Calculated properties

* Ta4V intermetallic in I4/m, No. 87: v2-sregTM density of electronic states g(E) within roughly 0.2 eV on either side of the Fermi level 1.449 states/eV per atom
* scandium tin sulfide (Sc6Sn2S) in P-3m1, No. 164: WC (remark: doubtful: it includes the strain energy of another functional's geometry) ΔEf -0.82 eV/atom
* boron subphosphide in R-3m, No. 166: HSE06@PBE computed energy band gap 3.25 eV [lab value: band gap 3.3 eV (300 K, indirect)]
* Ba3Ti2O7 in Imm2, -2% biaxial strain in the (010) plane: LDA+U CBM effective mass 0.66 m₀
* CaO8Rb2Se2 in R-3m, No. 166: DSH computed energy band gap 8.56 eV
* LaPdCuLi intermetallic in R3m, No. 160: vdW-DF-cx density of electronic states g(E) within roughly 0.2 eV on either side of the Fermi level 0.497 states/eV per atom, average electron speed at the Fermi level 4.337 10⁵ m/s
* bismuth oxysulfide in Pnnm, No. 58: PBEsol cell volume per atom 17.4 Å3/atom
* NaAgC2N2 in R-3m: RS-DDH computed energy band gap 4.93 eV